First-principles data

orthorhombic Co$_{4}$Ni$_{3}$Cu (Pmmm) (2 GPa) was studied in PBE, where its net magnetization equals 1.10 Bohr magnetons per atom.

Within PBE, NaMgAs (P4/nmm) (-0.75% uniaxial strain along [001]) (remark: without LO-TO splitting) is found to have a highest optical phonon frequency at Γ of 304 1/cm.